Within r²SCAN on HSE06 geometries, F on O's site next to Sr on Hf's site in HfO2 (Pca21) (charge 0, spin 1/2, on the O site with 3 Hf at a mean 2.10 Å, about C1 symmetry, nucleus: O with 1 O at 2.07 Å, 2 Hf at 2.08 Å and 1 Sr at 2.33 Å, with the most spin) (remark: this charge is never the stable one; the electron may be partly the host's own; in a test radical the isotropic part was over 25% off the all-electron value) is found to have an isotropic ¹⁷O hyperfine coupling a of -85.5 MHz and an axial ¹⁷O hyperfine coupling b (A∥ = a + 2b) of -91.1 MHz.